Calculated properties

compound & case & functional & remark & Ga 2p XPS binding energy shift vs. the mean over Ga atoms in the defect-free film [eV] \\
\hline
underdense amorphous InGaZnO$_{4}$ of density 5.24 g/cm³ & Ga atom (neighbours O at 1.86, 1.88 and 1.88 Å; H at 1.57 Å; nearest metal Zn at 2.94 Å; 1.57 Å from the defect) at an O vacancy holding one H (charge -1; as H on metal; the missing O was bonded to 2 Ga and 2 Zn; nearest metals Ga at 1.8 Å, Zn at 2.5 Å, Ga at 2.9 Å, In at 3.3 Å and Zn at 3.5 Å) & HSE06 ΔSCF on r²SCAN geometries & not checked against measurements; a learned potential made the glass; it may ionize in a larger cell; metals trap two of the electrons, and in HSE06 such forms are almost never as stable as charge +1; includes a lasting rearrangement of the glass; without the cell's charged background, about 0.2 eV higher per unit of positive charge & -0.20 \\